Computed values

* SiSSe, sheet: PBEsol (remark: doubtful) conduction band minimum below the vacuum level 5.3 eV
* TlYS2 in R-3m, (11-20) surface, 5.9 Å film: LDA conduction band minimum below the vacuum level 3.6 eV
* ZnCdBe$_{2}$Te$_{3}$Se (010) in Cm, thickness t = 10.3 Å: HSE06@PBE conduction band minimum below the vacuum level 3.2 eV
* rutile TiO2 in P42/mnm, (110) surface, 13.0 Å film: PBEsol conduction band minimum below the vacuum level 5.4 eV [observed: TiO2 (rutile, P42/mnm): electron affinity = 4 eV]
* Bi$_{2}$Ca$_{4}$O (100) in I4/mmm, thickness t = 9.4 Å: PBEsol conduction band minimum below the vacuum level 2.8 eV
* SnSrS$_{3}$ (010) in Pnma, thickness t = 7.7 Å: HSE06@PBE conduction band minimum below the vacuum level 4.2 eV
* Zr$_{2}$MgO$_{5}$ (001) in Cmcm, thickness t = 15.6 Å: HSE06@PBE conduction band minimum below the vacuum level 1.3 eV
* Ga$_{2}$NP (11$\bar{2}$0) in R3m, thickness t = 5.3 Å: PBE conduction band minimum below the vacuum level 4.5 eV
* strontium sulfide, thin film exposing the (001) face, roughly 9 angstroms thick: LDA conduction band minimum below the vacuum level 2.4 eV
* HfSnO4 in Cmmm, (010) surface, 3.5 Å film: HSE06 conduction band minimum below the vacuum level 6.1 eV
* zinc-blende cadmium telluride (110), thickness t = 9.2 Å: PBE conduction band minimum below the vacuum level 3.6 eV [observed: CdTe (F-43m): electron affinity = 4.28 eV (p-type)]
* wurtzite indium antimonide (11$\bar{2}$0), thickness t = 7.0 Å: HSEsol conduction band minimum below the vacuum level 4.1 eV [observed: InSb (zincblende, F-43m): electron affinity = 4.59 eV (298 K)]
* GaSc$_{2}$N$_{3}$ (10$\bar{1}$0) in P$\bar{3}$m1, thickness t = 10.8 Å: PBEsol conduction band minimum below the vacuum level 3.3 eV
* SnSi$_{3}$CGe$_{3}$ (010) in Cm, thickness t = 3.8 Å: PBE conduction band minimum below the vacuum level 4.4 eV
* chalcopyrite cadmium germanium arsenide (110), thickness t = 4.3 Å: r²SCAN conduction band minimum below the vacuum level 4.4 eV
* PdLi$_{2}$O$_{2}$ (010) in Immm, thickness t = 7.6 Å: PBEsol conduction band minimum below the vacuum level 3.1 eV
* disilicon dinitride oxide, thin film exposing the (110) face, t ≈ 9 Å, outermost N atoms replaced with Sb: HSE06@PBE conduction band minimum below the vacuum level 4.1 eV
* aluminum phosphide, thin film exposing the (110) face, t ≈ 10 Å, outermost P atoms replaced with N: PBEsol conduction band minimum below the vacuum level 4.5 eV
* 1T-tin disulfide, isolated sheet, 4-layer slab: rev-vdW-DF2 conduction band minimum below the vacuum level 5.5 eV [observed: SnS2 (P-3m1): electron affinity = 4.16 eV (single crystal, 300 K, slight surface contamination, possible band bending, XPS and IPES)]
* rhombohedral lanthanum aluminate (11$\bar{2}$0) in R$\bar{3}$c, thickness t = 8.0 Å: PBE+D3 conduction band minimum below the vacuum level 2.3 eV
* Sb$_{4}$S$_{3}$Se$_{3}$ in Pmc2$_{1}$, isolated sheet, 1 layer thick: revPBE+D3 (remark: doubtful) conduction band minimum below the vacuum level 3.9 eV
* wolframite-type indium vanadate (010), thickness t = 5.7 Å: PBE conduction band minimum below the vacuum level 5.9 eV
* BiCdO$_{2}$Cl in P2$_{1}$/m, isolated sheet, 1 layer thick: PBE0@PBE conduction band minimum below the vacuum level 3.2 eV
* In$_{4}$Se$_{3}$S, isolated sheet: r²SCAN (remark: doubtful) conduction band minimum below the vacuum level 4.1 eV
* BiGeSbTe4 in R3m, 2D form, 1 monolayer: rev-vdW-DF2 (remark: doubtful) conduction band minimum below the vacuum level 5.0 eV
* MgHgZnS3 in P3m1, (11-20) surface, 7.9 Å film: LDA conduction band minimum below the vacuum level 4.5 eV
* W2S3Se in P2/m, sheet, 1 layer: PBE+D3(BJ) (remark: doubtful) conduction band minimum below the vacuum level 3.5 eV
* BiSbTe3 in Cm, sheet, 2 layers: LDA conduction band minimum below the vacuum level 4.6 eV
* α-titanium nitride bromide, isolated sheet, 2-layer slab: LDA conduction band minimum below the vacuum level 5.9 eV
* rock-salt LiCl in Fm-3m, (001) surface, 7.6 Å film: PBEsol conduction band minimum below the vacuum level 1.2 eV
* ZnMnSe$_{2}$ (11$\bar{2}$0) in P3m1, thickness t = 4.0 Å: PBEsol conduction band minimum below the vacuum level 4.3 eV
* As$_{2}$SSe$_{2}$ in Cm, isolated sheet, 1 layer thick: PBE+D3(BJ) (remark: doubtful) conduction band minimum below the vacuum level 4.2 eV